Calculated properties

## monoclinic Ba2LaO6Sb (010) surface (C2/m), 12.1 Å thick layer
PBE+D3(BJ) results
calculated smallest valence-to-conduction band gap at the same k-point: 2.316 eV

## tetragonal potassium tetrafluorogallate (100) surface (I-4m2), 14.9 Å thick layer
HSE06 results
remark: doubtful: the result may owe much to the strain of another method's geometry
calculated smallest valence-to-conduction band gap at the same k-point: 7.058 eV

## InAlO3 (R3m), (11-20) surface, 4.9 Å film
HSE06@PBE results
calculated smallest valence-to-conduction band gap at the same k-point: 2.880 eV

## monoclinic ordered Hf0.5Ti0.5O2 (110) surface (C2/m), 3.6 Å thick layer
PBEsol results
calculated smallest valence-to-conduction band gap at the same k-point: 3.906 eV

## monoclinic HfO4Sn (001) surface (P2_1/c), 10.7 Å thick layer
LDA results
calculated smallest valence-to-conduction band gap at the same k-point: 2.220 eV

## altaite (lead monotelluride)
HSE06 results
calculated smallest valence-to-conduction band gap at the same k-point: 1.031 eV
experimental value: smallest direct gap 0.32 eV (rocksalt, 300 K)

## orthorhombic AlGaN3Sc (010) surface (Imm2), 6.6 Å thick layer
PBE results
calculated smallest valence-to-conduction band gap at the same k-point: 1.859 eV

## rhombohedral BiSbTe3 (R3m)
optB86b-vdW results
remark: doubtful: the gap is so narrow that the bands may be crossed or inverted
calculated smallest valence-to-conduction band gap at the same k-point: 0.064 eV